Computed values

Q: What does r2SCAN give for L12 ZrIr3?
A: The states at the Fermi level is 0.63 per eV per atom.

Task: estimate the r2SCAN result for orthorhombic LaRuGe2 (space group Pnma, No. 62).
Answer: states at the Fermi level 0.48 per eV per atom

Q: What does r2SCAN give for tetragonal Rh2Pt3 (space group I4/mmm, No. 139)?
A: The states at the Fermi level is 1.28 per eV per atom.

Q: What does r2SCAN give for tetragonal BaGa2Sn6 (space group P4/mmm, No. 123)?
A: The states at the Fermi level is 0.45 per eV per atom.

Task: estimate the r2SCAN result for monoclinic Ba2Au6InGe (space group C2/m, No. 12).
Answer: states at the Fermi level 0.35 per eV per atom

Q: What does r2SCAN give for monoclinic LaAu2Ga3 (space group C2/m, No. 12)?
A: The states at the Fermi level is 0.44 per eV per atom.

Q: What does r2SCAN give for tetragonal Hf2SiAs3 (space group P-4m2, No. 115)?
A: The states at the Fermi level is 0.27 per eV per atom.

Task: estimate the r2SCAN result for Ba3Pd2In (space group P21/c).
Answer: states at the Fermi level 0.73 per eV per atom